Calculated properties

formula	system	functional	remark	result
clean Si(111)-2×2 with adatoms	reaction SiH3Cl(g) → SiH2Cl* + H* (dissociative adsorption; SiH2Cl goes to the Si rest atom and H to the Si adatom) at an adatom and the nearest rest atom (bare Si and bare Si), A<sub>cell</sub> = 1.54 nm²	HSE06-D3(BJ)//r2SCAN+rVV10	not checked against measurements	E(pre-reaction complex) − E(surface) − E(gas-phase reactant) -0.48 eV; E(product) − E(separated reactants) -2.25 eV
silanol-terminated alpha-cristobalite SiO<sub>2</sub> (101) surface, 4.9 OH nm⁻², all single silanols	etch step (*NH)2(*O)SiF + H2O(g) → (*NH)(*O)SiF(OH) + *NH2 (H2O breaking the Si-N back bond; NH in place of two of the site's O neighbours), 1.63 nm² slab cell	ωB97M-V//r2SCAN+rVV10	not checked against measurements	E<sub>ads</sub> of the reactant prior to reaction (more negative = stronger binding) -0.60 eV; energy of the product relative to the separated reactants -0.05 eV
otherwise H-terminated Si(110)	reaction Si2H6(g) → SiH3* + SiH3* (dissociative adsorption; SiH3 goes to the Ge atom and SiH3 to the Si atom) at two bonded surface atoms (bare Si and bare Ge), in-plane supercell area 1.25 nm²	rev-vdW-DF2//r2SCAN+rVV10	not checked against measurements	adsorption energy before reaction, E(adsorbed) − E(separated) -0.43 eV; E(product) − E(separated reactants) -1.98 eV
β-Si3N4(0001) with 6.0 NH2 and 6.0 NH per nm²	reaction N-H* + SiH(NMe2)3 → N-Si(NMe2)3* + H2 (first ligand exchange), 1.50 nm² cell	HSE06-D3(BJ)//r2SCAN+rVV10	not checked against measurements	adsorption energy before reaction, E(adsorbed) − E(separated) -0.69 eV; E(separated products) − E(separated reactants) -0.75 eV; energy of reaction from isolated reactants to adsorbed products, before any product desorbs -0.22 eV